Simulation summary

- PF2(a) → PF(a) + F(a) on IrAl(110)-Al/Ir: rev-vdW-DF2 (remark: the saddle has no imaginary mode on a rigid slab; an earlier saddle may be higher) P-F bond length in the transition state (breaking bond) 3.06 Å, net Bader charge on the adsorbate in the activated complex -1.37 e, ZPE difference between transition state and initial state -0.06 eV
- the reaction PF2O* → PFO* + F* on Rh(111): rev-vdW-DF2 P-F bond length in the transition state (breaking bond) 2.25 Å, ν_imag of the transition state (magnitude, slab frozen) 169 cm^-1, net Bader charge on the adsorbate in the activated complex -0.57 e, ZPE difference between transition state and initial state -0.04 eV
- decomposition of surface-bound PF3 to surface-bound PF2 and fluorine adatom on Co(0001): rev-vdW-DF2 P-F bond length in the transition state (breaking bond) 2.15 Å, ν_imag of the transition state (magnitude, slab frozen) 213 cm^-1, net Bader charge on the adsorbate in the activated complex -0.56 e, ZPE difference between transition state and initial state -0.05 eV
- elementary step PF3* + * → PF2* + F* on Mo3Si(110) with Si termination: rev-vdW-DF2 P-F bond length in the transition state (breaking bond) 2.01 Å, ν_imag of the transition state (magnitude, slab frozen) 178 cm^-1, net Bader charge on the adsorbate in the activated complex -0.68 e, ZPE difference between transition state and initial state -0.04 eV
- PF3(ads) → PF2(ads) + F(ads) on hexagonal MoSi2(10-11) (Si termination): rev-vdW-DF2 P-F bond length in the transition state (breaking bond) 1.90 Å, ν_imag of the transition state (magnitude, slab frozen) 206 cm^-1, net Bader charge on the adsorbate in the activated complex -0.64 e, ZPE difference between transition state and initial state -0.03 eV
- reaction PF3(a) → PF2(a) + F(a) on RhSi(011) in the MnP structure with Si termination (axes b < a < c): rev-vdW-DF2 P-F bond length in the transition state (breaking bond) 1.81 Å, ν_imag of the transition state (magnitude, slab frozen) 129 cm^-1, net Bader charge on the adsorbate in the activated complex -0.30 e, ZPE difference between transition state and initial state -0.04 eV
- PF3(a) → PF2(a) + F(a) on NiSi(111)-Ni/Si: rev-vdW-DF2 P-F bond length in the transition state (breaking bond) 1.96 Å, ν_imag of the transition state (magnitude, slab frozen) 176 cm^-1, net Bader charge on the adsorbate in the activated complex -0.40 e, ZPE difference between transition state and initial state -0.05 eV
- the reaction PF2O* → PFO* + F* on Mo(110): rev-vdW-DF2 P-F bond length in the transition state (breaking bond) 2.23 Å, ν_imag of the transition state (magnitude, slab frozen) 185 cm^-1, net Bader charge on the adsorbate in the activated complex -1.22 e, ZPE difference between transition state and initial state -0.05 eV
- decomposition of surface-bound PFO to surface-bound PO and fluorine adatom on Ru(0001): rev-vdW-DF2 P-F bond length in the transition state (breaking bond) 2.26 Å, ν_imag of the transition state (magnitude, slab frozen) 183 cm^-1, net Bader charge on the adsorbate in the activated complex -0.58 e, ZPE difference between transition state and initial state -0.04 eV